Simulation summary

Calculations on Tl2SrCdF6 (Pmma) with r2SCAN+rVV10 yield a crystal density of 6.92 g/cm³, a ΔE vs. competing phases of 26 meV per atom and a cohesive energy (E_coh) of 4.08 eV/atom.
With r²SCAN, we obtain for Nb2S3 (Pc) a crystal density of 5.11 g/cm³, a ΔE vs. competing phases of 59 meV per atom, a cohesive energy (E_coh) of 5.63 eV/atom and a DOS at EF of 0.30 per eV per atom. Experiment gives Nb2S3 (phase not stated) a density of 5.9 g/cm³ (pycnometry).